First-principles data

[WC] GaTe, neutral Te-on-Ga antisite in a sheet, 36-atom cell: calculated width of the largest electronic gap close to E_F = 0.456 eV, calculated HOMO-LUMO gap = 0.000 eV
[GFN1-xTB (tight binding)] 15R-SiC (space group R3m), B substituting for C (site 1 of 5), 1 in 20: calculated width of the largest electronic gap close to E_F = 1.748 eV, calculated HOMO-LUMO gap = 0.000 eV [expt.: undoped SiC (15R, R3m): band gap = 3.0 eV (indirect)]
[PBE] Y2CoAgSb2 (space group R3m), magnesium-for-silver substitution, 1 of 4 replaced: calculated width of the largest electronic gap close to E_F = 0.335 eV, calculated HOMO-LUMO gap = 0.000 eV
[PBE+D3(BJ)] Ga4Al2P5As (space group Pmm2), cadmium-for-gallium substitution (site 1 of 4), 6.25% Cd-doped: calculated width of the largest electronic gap close to E_F = 1.345 eV, calculated HOMO-LUMO gap = 0.000 eV